Computed values

RuGe2 (C2/m) by r²SCAN → formation energy of the most stable exchange antisite pair 3.34 eV